DFT results

rubidium actinium telluride RbAcTe2 (No. 194) by hybrid DFT (HSE06) (remark: without LO-TO splitting) -> top zone-centre optical mode 136 cm⁻¹
Cu2CdGeS4 (I-42m) by DFT-PBEsol -> compression modulus 80 GPa
GaB4P4Sb (No. 82) by PET-OMAD-S (machine-learned potential) -> mean atomic volume 14 Å³/atom
SnSTe (No. 24), uniaxial [100] strain of -2% by DFT (r2SCAN) (remark: without LO-TO splitting) -> top zone-centre optical mode 325 cm⁻¹